Computed values

Task: estimate the transition-state theory on optB88-vdW//r2SCAN+rVV10 result for the reaction Cl* + SiMe3(NMe2) → NMe2* + SiMe3Cl (SiMe3(NMe2) = (dimethylamino)trimethylsilane) on low-cristobalite SiO$_2$(101) carrying 4.9 surface-bound Cl per nm² (1.63 nm² cell, gas at 10 Pa) (remark: r2SCAN+rVV10 missed its lab check on sticking probabilities).
Answer: Arrhenius activation energy for reaction from the adsorbed state (250 °C) 1.68 eV, log10 k$_{fwd}$ (k$_{fwd}$ in s⁻¹, adsorbed reactant) at 250 °C -7.0, lg(k$_{rev}$/s⁻¹), T = 250 °C -7.9 and log10 of the reaction probability at 250 °C -19.0

Q: What does transition-state theory on ωB97M-V//r2SCAN+rVV10 give for the reaction O-H* + InMe3 → O-InMe2* + CH4 (InMe3 = trimethylindium) on a-Al$_2$O$_3$ slab with 7.2 surface OH per nm² (1.11 nm² cell, gas at 10 Pa) (remark: r2SCAN+rVV10 missed its lab check on sticking probabilities; includes a surface proton's move; one patch of a glass that a learned potential made; the slab has a lower form; with estimated vibrations)?
A: The Arrhenius activation energy for reaction from the adsorbed state (250 °C) is 0.46 eV and the log10 k$_{fwd}$ (k$_{fwd}$ in s⁻¹, adsorbed reactant) at 250 °C is 8.5.

Q: What does transition-state theory on optB88-vdW//r2SCAN+rVV10 give for the reaction Ru(EtCp)2 → C14H17Ru* + H* (by C-H scission; Ru(EtCp)2 = bis(ethylcyclopentadienyl)ruthenium) at a full inhibitor layer of benzotriazole (bound by benzotriazole → C6H4N3* + ½ H2; 4.7 per nm²), less one molecule per cell, on clean Cu(111) (1.48 nm² cell, gas at 10 Pa) (remark: not checked against measurements; the inhibitors move aside, over an unknown barrier; with estimated vibrations)?
A: The Arrhenius activation energy for reaction from the adsorbed state (250 °C) is 2.45 eV, the log10 k$_{fwd}$ (k$_{fwd}$ in s⁻¹, adsorbed reactant) at 250 °C is -9.7, the lg(k$_{rev}$/s⁻¹), T = 250 °C is 8.5 and the log10 of the reaction probability at 250 °C is -21.5.

Task: estimate the transition-state theory on HSE06-D3(BJ)//r2SCAN+rVV10 result for the reaction O-H* + HfCp(NMe2)3 → O-Hf(C5H5)(NMe2)2* + HNMe2 (HfCp(NMe2)3 = (cyclopentadienyl)tris(dimethylamido)hafnium) at a full inhibitor layer of ethanol (bound by EtOH + OH* → C2H5O* + H2O; 5.9 per nm²) on a-HfO$_2$ slab with 6.7 surface OH per nm² (1.19 nm² cell, gas at 10 Pa) (remark: not checked against measurements; a surface atom is drawn up, over an unknown barrier; an unconfirmed saddle; one patch of a glass that a learned potential made; with estimated vibrations).
Answer: Arrhenius activation energy for reaction from the adsorbed state (250 °C) 2.47 eV, log10 k$_{fwd}$ (k$_{fwd}$ in s⁻¹, adsorbed reactant) at 250 °C -15.7, lg(k$_{rev}$/s⁻¹), T = 250 °C 9.7 and log10 of the reaction probability at 250 °C -27.7